First-principles data

Formula & Symmetry & Case & Functional & Remark & Result \\
\hline
a Ga vacancy near the interface of Al2O3 on GaN(0001) & - & 3.4 Å into the GaN from interface 1, the Ga face, (0001), of GaN against Al2O3, at a site bonded to 4 N & HISS & one site in one model; a metastable level in HSE06; the defect moves or rebonds away from this site; includes a wider rearrangement of the stack; the same calculation in HSE06 missed its lab check & trap energy E$_{T}$ − E$_{V}$ for the +1/0 transition, with respect to the GaN valence band 1.30 eV \\
electron-impact cracking of Ti(SiCl$_{3}$)Cl$_{3}$ gas to TiCl$_{3}$⁺ + SiCl$_{3}$ + 2e⁻ & - & - & B2GP-PLYP-D3(BJ)//ωB97X-D3(BJ) & not checked against measurements & reaction threshold energy from thermochemistry at 0 K 10.76 eV \\
wurtzite AlN co-doped with B (12.5% of cation sites) and La (12.5% of cation sites) & - & stress-free, one quasi-random Al36B6La6N48 cell, single domain & LDA & the same calculation in r2SCAN+rVV10 missed its lab check & effective d33,f of a film clamped by its substrate, along c 6.42 pm/V \\
Ga$_{2}$O$_{3}$ (amorphous) & - & Ga atom (bonded to 5 O; 2.64 Å from the defect) at an O vacancy holding two H (charge +2; as one H on metal and a hydroxyl; the missing O was bonded to 4 Ga; nearest metals Ga at 1.8 Å, Ga at 2.1 Å, Ga at 2.2 Å, Ga at 2.4 Å and Ga at 3.3 Å) & LAK on r2SCAN geometries & such values missed their lab check; a learned potential made the glass & nuclear quadrupole coupling constant C_Q of ⁷¹Ga -15.3 MHz \\
electron-impact cracking of SiF$_{3}$(OCH$_{2}$CF$_{3}$) gas to SiF$_{3}$⁺ + OCH$_{2}$CF$_{3}$ + 2e⁻ & - & - & B2GP-PLYP-D3(BJ)//ωB97X-D3(BJ) & not checked against measurements & reaction threshold energy from thermochemistry at 0 K 14.48 eV \\
D019 MoRh$_{3}$ & - & - & PBEsol & not checked against measurements & ballistic conductance per unit area across the (0001) plane 0.861 ×10¹⁵ S/m²; ballistic conductance per unit area across the (10$\bar{1}$0) plane 0.766 ×10¹⁵ S/m²; ballistic conductance per unit area across the (11$\bar{2}$0) plane 0.772 ×10¹⁵ S/m²; ballistic conductance per unit area across the (10$\bar{1}$1) plane 0.893 ×10¹⁵ S/m²; average Sharvin conductance per unit area over all plane orientations 0.847 ×10¹⁵ S/m² \\
4H-SiC substrate with its polar faces covered by nitrided SiO$_{2}$ & - & C atom (bonded to 4 Si at 1.87 to 1.94 Å; 1.4 Å into the 4H-SiC from the interface at the Si face (0001) of 4H-SiC) in a stack & HSE06 & one small model of the interface & ground-state IAO charge of C -1.07 e \\
Si(100)-(2×1), with one F on each dimer atom & - & etch step F2(g) → F (on a further Si) + F (on its neighbour Ge and a further Si), with the surface's Ge-Si parted (the first reaction of F2 near the Si-Ge back bond of (*Ge)(*Si)SiF2; once the site has reacted with 1 F2; Ge in place of one of the site's Si neighbours), 1.18 nm² cell & HSE06-D3(BJ)//r2SCAN+rVV10 & not checked against measurements & reactant adsorption energy before reaction (negative means binding) -0.03 eV; reaction energy from the separated reactants to the product -5.41 eV \\
Ir3Sn7 & Im-3m & r2SCAN structure & PBEsol + Boltzmann transport with a constant mean free path & not checked against measurements & orbital MR (B ⊥ I, Bλ = 100 T nm, three-axis average) 4.6 %; orbital MR (B ⊥ I, Bλ = 1000 T nm, three-axis average) 170 %; longitudinal orbital MR ratio [ρ(B) − ρ(0)]/ρ(0) at Bℓ = 100 T nm, three-axis mean 1.7 %; longitudinal orbital MR ratio [ρ(B) − ρ(0)]/ρ(0) at Bℓ = 1000 T nm, three-axis mean 8.5 % \\
(0001) surface of wurtzite CoO bearing 5.7 bridging OH groups per square nanometre, representing cobalt native oxide & - & reaction C5H7O2* + H2O → Hacac + OH* at a full inhibitor layer of acetylacetone (enol) (bound by Hacac + OH* → C5H7O2* + H2O; 2.8 per nm²), 1.40 nm² cell & rev-vdW-DF2//r2SCAN+rVV10 & r2SCAN+rVV10 missed its lab check on layers' densities and losses; a higher saddle may lie on the way; a lower path may exist; the saddle may be that of another motion; this method nearly closes the oxide's gap & ΔE‡ relative to the separated reactants 0.51 eV \\
MFM capacitor of tetragonal (P4mm) PbTiO$_{3}$ (001) with its TiN(001) top and bottom electrodes shorted & - & 16 cation planes thick, ending in TiO2 below and PbO above, rock-salt TiN strained to fit the film, abrupt single-domain model, polarized away from the top interface & RPBE on r2SCAN+rVV10 geometries & the same calculation in HSE06 missed its lab check; the electrode is strained by up to 8.1%; sensitive to the k-mesh; carriers spilled into the film in r2SCAN+rVV10, so barriers and fields reflect a pinned band edge, not the interface & n-type SBH (polarization away from the interface) -0.11 eV; n-type SBH (polarization into the interface) -0.33 eV; hole barrier height for polarization directed away from the interface 1.84 eV; φ$_{Bp}$ at the interface where P points from the film into the electrode 2.06 eV \\
gas-phase dissociation Sr(C5Me5)⁺ → Sr + C5Me5⁺ & - & - & ωB97M-V//ωB97X-D3(BJ) & not checked against measurements & 0 K dissociation energy 4.72 eV \\
InGaZnO4 & P2/m & Nb on Ga's site, Ga and Zn ordered in rows, charge +2, atom: Ga with 4 O at 1.85 to 1.90 Å, 3.3 Å from the defect & r2SCAN & - & ground-state Bader charge of Ga 1.90 e; change in Ga Bader charge relative to the perfect crystal -0.03 e \\
gas-phase fragmentation of SiH$_{2}$(NiPr$_{2}$) into separated NiPr$_{2}$⁺ (isomerized) and SiH$_{2}$⁻ ions by inelastic electron scattering & - & - & CCSD(T)//ωB97X-D3(BJ) & not checked against measurements & reaction threshold energy from thermochemistry at 0 K 6.96 eV \\
the gas-phase reaction Co(tmeda)Cl2 → Co(tmeda)Cl + Cl & - & tmeda: tetramethylethylenediamine & r2SCAN-D4//PBE0-D3(BJ) & not checked against measurements & enthalpy of reaction at 298 K 410.1 kJ mol⁻¹ \\
tetragonal (P42/nmc) ZrO2 with Si on 6.25% of the cation sites & - & clamped to the polar phase's (111) plane at -2% biaxial strain, in its own lowest orientation, one quasi-random Zr30Si2O64 cell & r2SCAN & not checked against measurements & shortest axis of the pseudocubic unit cell 5.062 Å; length of the middle pseudocubic axis 5.064 Å; longest cell edge in the pseudocubic setting 5.266 Å \\